Calculations on iPr-dad adsorbed on Si-terminated CoSi2(111) (iPr-dad: 1,4-diisopropyl-1,4-diazabutadiene) with rev-vdW-DF2 (remark: this method missed its lab check) yield an adsorption energy (negative if bound) of -2.54 eV and a formation energy (against CH4(g), NH3(g) and H2(g)) of 5.75 eV.
Calculations on Ni_Si in vanadium disilicide in P6222 with r2SCAN + defect scattering theory (remark: not checked against measurements; only the initial slope, as a whole at.% may add far less) yield a residual resistivity in the dilute limit (averaged over directions) of 54.3 μΩ cm per at.%, a residual resistivity in the dilute limit (along a) of 64.8 μΩ cm per at.% and a residual resistivity in the dilute limit (along c) of 33.1 μΩ cm per at.%.
With PBE0-D3(BJ)/SMD//B3LYP-D4, we obtain for aqueous-phase Si–N bond scission by HF + H3O⁺ in the SiCN model cluster Si(CH3)3-NHSiH3 (3 extra explicit H2O, [preassociated etchant] = 1 M, direct route, no adduct) (remark: this method missed its lab check; ωB97M-V's Si-N barriers are far below those from measured etch rates) a Gibbs energy barrier at 25 °C (largest rise from the reactants or any minimum reached first) of 36.0 kJ/mol and a log10 of the Eyring rate per bond in s⁻¹ (25 °C, 1 mol/L of preassociated etchant) of 6.5.
With HSE06, we obtain for N occupying the oxygen site in amorphous 1:1:4 In-Ga-Zn oxide (O site, pre-defect bonds 1.97/1.97 Å to Zn and 2.08/2.48 Å to In, EF = EC, vs. ½N2 and ½O2) (remark: a learned potential made the glass; not checked against measurements, and a related check on crystals missed; one site in one model) a formation energy (charge +1) of 5.28 eV and a formation energy (charge -1) of 3.91 eV.
Calculations on LaCuGe2 in Cmcm (r2SCAN structure, axes c < a < b) with LAK yield a ballistic conductance per area (across the (001) plane) of 0.315 ×10¹⁵ S/m², a ballistic conductance per area (across the (100) plane) of 0.342 ×10¹⁵ S/m², a ballistic conductance per area (across the (010) plane) of 0.201 ×10¹⁵ S/m², a ballistic conductance per area (across the (110) plane) of 0.339 ×10¹⁵ S/m², a ballistic conductance per area (across the (101) plane) of 0.306 ×10¹⁵ S/m² and a ballistic conductance per area (across the (011) plane) of 0.314 ×10¹⁵ S/m².
Calculations on gaseous HfCl3(NC4H8) (NC4H8: pyrrolidino) with PBE0-D3(BJ) yield a dipole moment of 3.60 D, a HOMO energy of -7.26 eV, a calculated HOMO-LUMO gap of 5.85 eV, a zero-point energy of 321.6 kJ/mol, a standard entropy at 298 K of 478 J/(mol K) and a harmonic wavenumber of the strongest infrared band of 1021 cm-1.
Calculations on I-precovered Ru(0001) (5.9 I per nm²) with adsorbed RuO2 (simulation cell of 1.02 nm² in the surface plane) with rev-vdW-DF2 (remark: this method missed its lab check on clean surfaces) yield an adsorption energy (negative if bound) of -4.01 eV and a change in adsorption energy from the clean surface (positive if weaker) of 1.02 eV.
With rev-vdW-DF2//r2SCAN+rVV10, we obtain for thiophene adsorbed on β-Si3N4(0001) with 6.0 NH2 and 6.0 NH per nm² (adsorbed without dissociation, 0.67/nm²) (remark: not checked against measurements) an adsorption energy (negative if bound) of -0.34 eV.
Calculations on O-vacancy defect in a sandwich of Pt(111), amorphous ZrO2 and Pt(111) (within the amorphous ZrO2 layer, d = 3.9 Å from the electrode's outermost plane, interface 1, 3 Zr neighbours, 9.9×10¹³ cm^-2) with HSE06 (remark: one site in one model; includes another atom's leaving its site; run without spin) yield a number of Bader electrons that the electrode gains from the defect of 0.87 and a shortest distance across the vacancy, Zr-Zr of 3.60 Å.
With transition-state theory on r2SCAN+rVV10, we obtain for the reaction GeH2* → GeH* + H* (decomposition of an adsorbed fragment; the group's H moves to a surface Ge atom that is two bonds from its site) bridging the two atoms of one dimer (Ge and Ge) on Ge(001)-(2×1) with no spectator adsorbates around the reaction site (2.56 nm² slab cell) (remark: this method missed its lab check on barriers) a log10 of the rate constant of crossing the barrier in s⁻¹ (300 °C) of 5.2, a log10 of the rate constant of crossing the barrier in s⁻¹ (400 °C) of 6.4 and a log10 of the rate constant of crossing the barrier in s⁻¹ (500 °C) of 7.2.
Calculations on CHCHCHC adsorbed on Ir(111) with optB88-vdW//rev-vdW-DF2 (remark: the same calculation in rev-vdW-DF2 missed its lab check) yield a formation energy (against CH4(g) and H2(g)) of 3.73 eV.
Calculations on a shorted parallel-plate capacitor made of (0001)-oriented WZ Al0.67Sc0.33N and (111)-oriented, niobium-terminated NbN electrodes (tFE = 8 cation layers, ordered alloy (minority-cation zigzag chains), B1-NbN strained to match the FE, single domain, abrupt electrode/FE interfaces) with r2SCAN+rVV10 (remark: not checked against measurements; the electrode is strained by up to 5.0%) yield an out-of-plane zero-field polarization of the structure in the film's middle (counted from the layered hexagonal structure) of 102.0 μC/cm², an electric displacement field in the film's middle of 100.2 μC/cm² and an out-of-plane strain in the film's middle (relative to the bulk at the same in-plane lattice) of -0.5 %.
Calculations on an O atom (bonded to 3 In and 1 Zn; 3.09 Å from the defect) at an O vacancy holding one H (charge -1; as H on metal; the missing O was bonded to 1 In and 3 Zn; nearest metals Zn at 2.0 Å, Zn at 2.1 Å, Zn at 2.4 Å, In at 2.5 Å and Zn at 3.1 Å) in a-In-Zn-O (cation ratio In:Zn = 1:3) with r2SCAN (remark: not checked against measurements; a learned potential made the glass; it may ionize in a larger cell; metals trap two of the electrons, and in HSE06 such forms are almost never as stable as charge +1; includes a lasting rearrangement of the glass; without the cell's charged background, about 0.2 eV higher per unit of positive charge; with the core hole its sign may differ) yield an initial-state O 1s binding-energy shift (relative to its element's mean in the defect-free film) of 0.10 eV and an initial-state O 1s binding-energy shift (relative to the same atom without the defect) of 0.08 eV.
Calculations on the reaction O-[C3H9Si]* + HfCl4 → O-HfCl3* + [C3H9Si]Cl at a full inhibitor layer of (dimethylamino)trimethylsilane (bound by SiMe3(NMe2) + H* → SiC3H9* + C2H7N; 2.5 per nm²), less one molecule per cell, on amorphous Si2N2O slab bearing NH2 (1.7 nm⁻²), OH (3.4 nm⁻²) and NH (3.4 nm⁻²) (in-plane cell area 1.18 nm², pressure of the gas 10 Pa) with transition-state theory on r2SCAN+rVV10 (remark: not checked against measurements; its edge-sharing tetrahedra may be unusually reactive; one patch of a glass that a learned potential made; the slab has a lower form; with estimated vibrations) yield a log10 of the net rate per site in s⁻¹, ignoring competing reactions (150 °C) of -8.8, a log10 of the net rate per site in s⁻¹, ignoring competing reactions (250 °C) of -7.4 and a log10 of the net rate per site in s⁻¹, ignoring competing reactions (350 °C) of -6.4.
With r2SCAN, we obtain for an O atom (bonded to 2 In and 2 Ga; 3.92 Å from the defect) at an O vacancy holding one H (charge -1; as H on metal; the missing O was bonded to 3 In and 1 Zn; nearest metals Ga at 1.6 Å, In at 1.7 Å, In at 2.4 Å, Zn at 3.0 Å and In at 3.6 Å) in amorphous In-Ga-Zn oxide (In:Ga:Zn = 2:1:1) (remark: such values missed their lab check; a learned potential made the glass; metals trap two of the electrons, and in HSE06 such forms are almost never as stable as charge +1) a quadrupole coupling C_Q of ¹⁷O of -2.61 MHz and a field-gradient asymmetry η of 0.53.
With r2SCAN+rVV10//rev-vdW-DF2, we obtain for pyrite-type SiP2 in Pa-3 (remark: not checked against measurements) a harmonic enthalpy of formation at 298 K (from solid Si and black phosphorus) of -0.174 eV/atom.
With PBEsol, we obtain for anatase-type TiO2 with Ti-site co-doping by 4 Al and 4 Ta per 8 formula units (stress-free P2/c cell, most stable atomic arrangement found, axes from the ideal anatase unit cell (a ≤ b)) (remark: the same calculation in r2SCAN+rVV10 missed its lab check) a soft-mode frequency along a of 299 cm-1, a soft-mode frequency along b of 299 cm-1, a soft-mode frequency along c of 362 cm-1, a soft-mode share of the ionic permittivity along a of 0.16, a soft-mode share of the ionic permittivity along b of 0.16 and a soft-mode share of the ionic permittivity along c of 0.54.
With PBEsol, we obtain for Cl atom adsorption on the (111) surface of elemental silver in Fm-3m (Cl in an hcp site at the close-packed B-type step (triangular microfacet) of unreconstructed vicinal (332), coordinated to 1 step-edge Ag and 2 terrace Ag, terrace width 13.2 Å, one Cl per 8.6 Å of step) a height above the unrelaxed step edge of 1.93 Å, an offset from the unrelaxed step edge towards the lower terrace of -1.56 Å and a shortest Cl-Ag distance of 2.56 Å.
With optB88-vdW//PBE0-D3(BJ), we obtain for the gas-phase reaction Al(CH3CH(CH2)CH3)2Cl → Al(CH3CH(CH2)CH3)(CH3)Cl + CH3CHCH2 (remark: not checked against measurements) a reaction enthalpy at 298 K of 72.6 kJ/mol.
Calculations on an O atom (bonded to 1 In, 1 Ga and 1 Zn; 3.70 Å from the defect) at interstitial H (charge -1; as a hydroxyl; nearest metals Zn at 2.4 Å, Zn at 2.5 Å, In at 2.7 Å, In at 2.8 Å and Ga at 3.2 Å) in amorphous InGaZnO4 generated with a cooling rate of 270 K/ps with r2SCAN (remark: not checked against measurements; a learned potential made the glass; metals trap two of the electrons, and in HSE06 such forms are almost never as stable as charge +1; without the cell's charged background, about 0.2 eV higher per unit of positive charge; with the core hole its sign may differ) yield an initial-state O 1s binding-energy shift (relative to its element's mean in the defect-free film) of -0.62 eV and an initial-state O 1s binding-energy shift (relative to the same atom without the defect) of 0.00 eV.
With one-shot HSE06 on r2SCAN+rVV10 orbitals and geometries, we obtain for a freestanding (001)-oriented film of θ-phase Al2O3 (C2/m, 6 cation layers thick) (indexed with a = 11.8 Å, b = 2.9 Å, c = 5.6 Å, no adsorbates) (remark: not checked against measurements; it may have no barrier to the lower form; only metastable; the k-mesh can miss a band edge) an electron affinity (from the bulk band edge, mean of both faces) of 2.43 eV.
With PBEsol + Landauer transport, we obtain for the Mo-rich antiphase boundary on (0 0 1) with displacement vector 1/3[0 0 -1] in C11b MoSi2 (remark: the same calculation in r2SCAN missed its lab check on pure metals' clean boundaries; sensitive to the cell, as the crystal has few channels) a specific resistance of 15.6 fΩ m², a mean electron reflection probability of 68.4 % and a Landauer conductance per area of 0.04396 ×10¹⁵ S/m².
With r2SCAN, we obtain for polar orthorhombic (Pca21) HfO2 with Si on 3.12% of the cation sites and uncompensated vacancies on 3.12% of the O sites (stress-free, one quasi-random Hf31SiO62 cell, single domain, axis 1 the long one and 3 along the polarization as counted from fluorite) (remark: not checked against measurements) an elastic constant C11 of 361 GPa, an elastic constant C22 of 392 GPa, an elastic constant C33 of 381 GPa, an elastic constant C23 of 130 GPa, an elastic constant C13 of 105 GPa and an elastic constant C12 of 138 GPa.
With RPBE//r2SCAN+rVV10, we obtain for an inhibitor layer of 1,3-diisopropylimidazol-2-ylidene (bound by IiPr → C9H15N2* + ½ H2) on bare Mo(110) (1.54 nm² cell) (remark: r2SCAN+rVV10 missed its lab check on layers' densities and losses) a saturation coverage (until sites run out or further molecules gain over 2.0 eV less than the first) of 1.3 molecules per nm².
Calculations on the open ledge with line direction [1-100] on the (0001)-oriented surface of cobalt in P63/mmc (unreconstructed monolayer-high steps modeled by a (11-28) vicinal slab with 4.9 Å terraces, mean value for the two steps that alternate) with PBEsol yield a lowering of the step energy by relaxation (per period) of 81 meV, a number of missing neighbours per period (within 2.92 Å, beyond the terraces') of 4, a step period of 4.25 Å and a step height of 1.98 Å.
With HSE06, we obtain for a Ge atom (bonded to 2 Si at 2.36 to 2.43 Å and 1 Ge at 2.41 Å; 0.0 Å from the defect's centre; 1.7 Å into the Si0.5Ge0.5 from the interface) at a Ge dangling bond (backed by two Si and one Ge) (charge +1; 1.7 Å into the Si0.5Ge0.5 from the interface) in a stack of SiO2 on unstrained Si0.5Ge0.5(001) (remark: one small model of the interface; the alloy is an ordered stand-in) an intrinsic-atomic-orbital (IAO) charge of Ge (ground state) of 0.20 e.
Calculations on the gas-phase reaction cyclo[CHCHCHCHCHCHCHCH] → cyclo[CCHCHCHCHCHCHCH] + H with a collision-limit estimate on CCSD(T)//PBE0-D3(BJ) with Lindemann falloff (remark: not checked against measurements) yield a log10 of an upper bound on the rate constant in s⁻¹ (300 °C, in 100 Pa of N2) of -19.8.
With ωB97X-D3(BJ), we obtain for gaseous CF2⁺ (doublet, cation of: difluorocarbene) a zero-point energy of 0.231 eV.
Calculations on a pair of neutral Sc and Mo atoms in vacuum (lowest electronic state found, head-on collision, vs. center-of-mass energy) with scalar-relativistic LDA (remark: not checked against measurements) yield a distance of closest approach (at 1 eV) of 1.581 Å, a distance of closest approach (at 3 eV) of 1.527 Å, a distance of closest approach (at 10 eV) of 1.409 Å, a distance of closest approach (at 30 eV) of 1.243 Å, a distance of closest approach (at 100 eV) of 1.014 Å and a distance of closest approach (at 300 eV) of 0.800 Å.
With rev-vdW-DF2, we obtain for subsurface interstitial S under the Al(111) surface (2.0 S atoms/nm², most stable site up to 2.15 Å deep) (remark: a host atom moved far off its site) a height of S above the clean surface's top atoms of -1.10 Å, a distance from S to the nearest Al of 2.34 Å and a Bader charge of S of -1.85 e.
Calculations on the formation of SiH2Cl* and Cl* from SiH2Cl2* on the Co/Si-terminated CoSi(100) slab with Co preadsorbed at an areal density of 20.5 nm⁻² (simulation cell of 1.17 nm² in the surface plane) with harmonic transition-state theory on r2SCAN+rVV10//rev-vdW-DF2 (remark: the same calculation in rev-vdW-DF2 missed its lab check on clean surfaces' barriers; the energy of spin polarization is rev-vdW-DF2's; an adsorbed state may be short-lived; the saddle is mainly another motion than the bond's breaking; the slab's lower magnetic state isn't used; further bonds break past the saddle) yield a log10 of the backward rate constant in s⁻¹ (300 °C, per site at unit coverages) of -14.2.
With r2SCAN+rVV10, we obtain for an antipolar Pbca Hf0.5Zr0.5O2 (210) slab in vacuum (5 cation layers) (indices in the a, b, c = 10.0, 5.2, 5.1 Å setting, Hf/Zr alternating plane by plane, adsorbate-free) (remark: not checked against measurements) a surface stress along the cell's 5.06 Å edge (positive if tensile) of -1.83 N/m, a surface stress perpendicular to the cell's 5.06 Å edge (positive if tensile) of 3.60 N/m and a magnitude of the shear surface stress along the cell's 5.06 Å edge of 0.00 N/m.